Computed values

compound	symmetry	case	functional	workfunction [eV]
WAg	Cmme	(100) surface, 7.9 Å film	r2SCAN	3.98